FeTiO3 (R3c), ion: Cu, by: interstitial, directions: 1 | a learned potential (on structures that it relaxed and DFT didn't) | MLIP migration barrier of interstitial Cu along the lowest-energy path: 1.067 eV
Fe<sub>15</sub>O<sub>16</sub> (P1, no. 1), ion: Cu, by: interstitial, directions: 1 | a learned potential (on structures that it relaxed and DFT didn't) | MLIP migration barrier of interstitial Cu along the lowest-energy path: 3.026 eV
Li<sub>2</sub>CoSnO<sub>4</sub> (P2/m, no. 10), ion: Cu, by: interstitial, directions: 1 | a learned potential (on structures that it relaxed and DFT didn't) | MLIP migration barrier of interstitial Cu along the lowest-energy path: 0.543 eV
titanium dioxide (TiO<sub>2</sub>) (P3<sub>2</sub>21, no. 154), ion: Cu, by: interstitial, directions: 1 | a learned potential (on structures that it relaxed and DFT didn't) | MLIP migration barrier of interstitial Cu along the lowest-energy path: 0.17 eV
spiroffite (Mn<sub>2</sub>Te<sub>3</sub>O<sub>8</sub>), ion: Cu, by: interstitial, directions: 1 | a learned potential (on structures that it relaxed and DFT didn't) | MLIP migration barrier of interstitial Cu along the lowest-energy path: 0.828 eV
mullite-type Bi<sub>2</sub>Fe<sub>4</sub>O<sub>9</sub>, ion: Cu, by: interstitial, directions: 1 | a learned potential (on structures that it relaxed and DFT didn't) | MLIP migration barrier of interstitial Cu along the lowest-energy path: 0.856 eV
CaSiN (P-3m1, no. 164), ion: Cu, by: interstitial, directions: 1 | a learned potential (on structures that it relaxed and DFT didn't) | MLIP migration barrier of interstitial Cu along the lowest-energy path: 1.93 eV
RbK₂SmV₂O₈ (#164), ion: Cu, by: interstitial, directions: 1 | a learned potential (on structures that it relaxed and DFT didn't) | MLIP migration barrier of interstitial Cu along the lowest-energy path: 0.592 eV